DFT results

Calculations on Zr5TaAu2 [P-4m2] with HSE06 yield an elastic stiffness c33 of 282.1 GPa, an elastic stiffness c44 of 62.46 GPa, a Voigt-Reuss-Hill Poisson ratio ν_VRH of 0.270, a speed of sound (longitudinal, polycrystalline) of 4.747 km/s, a speed of sound (shear waves, polycrystal) of 2.666 km/s and a ΘD (elastic) of 324.4 K.
With PBEsol, we obtain for Hf1 Si1 Ti1 [I4/mmm] an elastic stiffness c33 of 315.9 GPa, an elastic stiffness c44 of 97.33 GPa and a Voigt-Reuss-Hill Poisson ratio ν_VRH of 0.289.